Simulation summary

- ScB₂(101̄1) deposited on GeSe(100): r2SCAN+rVV10 shortest distance across 2.05 Å, interface dipole -0.21 eV
- PtSeS/PdS₂ vdW heterojunction: r2SCAN+rVV10 with HSE06 band edges electron barrier from the lower sheet into the upper -0.484 eV
- MgCN₂(011̄2) deposited on SrCaGe(001): r2SCAN+rVV10 work of separation 0.57 J/m², shortest distance across 2.61 Å, interface dipole 0.33 eV
- MgTe₀.₂₅Se₀.₇₅/Cd₀.₃₇₅Hg₀.₆₂₅S heterojunction, coherently strained to (001)-oriented GaSb: HSE06 with spin–orbit coupling electron barrier from the first layer into the second -1.897 eV, hole barrier from the first layer into the second -0.257 eV, calculated first layer's gap 2.912 eV, calculated second layer's gap 0.759 eV
- CaO₂(001) deposited on rhombohedral Ga₂O₃(011̄2): r2SCAN+rVV10 work of separation 0.84 J/m², shortest distance across 1.98 Å, interface dipole -0.29 eV
- PbS(100) deposited on Cu₂CdGeSe₄(001): r2SCAN+rVV10 work of separation 0.57 J/m², shortest distance across 2.29 Å, interface dipole -0.93 eV
- Pa-3 PtP2(110) on Pnnm PtO2(100): r2SCAN+rVV10 with HSE06 band edges valence offset (film less substrate) 0.09 eV, conduction offset (film less substrate) -0.27 eV
- BAs(110) with an AgInSe₂(110) overlayer: r2SCAN+rVV10 with HSE06 band edges valence offset (film less substrate) -0.56 eV, conduction offset (film less substrate) -1.43 eV
- Fm-3m HoS(100) on Fd-3m MgAl2O4(110): r2SCAN+rVV10 with HSE06 band edges (remark: this method failed a lab check: a barrier's change between two metals on one substrate; 4f levels left out) electron barrier 2.70 eV, hole barrier 4.57 eV
- AlSb(110) with a Ba₂ZnSb₂(010) overlayer: r2SCAN+rVV10 with HSE06 band edges valence offset (film less substrate) 0.17 eV, conduction offset (film less substrate) -0.77 eV
- P4/nmm LaOF(100) on P-4m2 AlInP2(100) [zincblende (110)]: r2SCAN+rVV10 with HSE06 band edges valence offset (film less substrate) -2.82 eV, conduction offset (film less substrate) 1.39 eV
- Rh₂P(111) on a LuTaO₄(010) substrate: r2SCAN+rVV10 with HSE06 band edges (remark: this method failed a lab check: a barrier's change between two metals on one substrate) electron barrier 1.10 eV, hole barrier 4.61 eV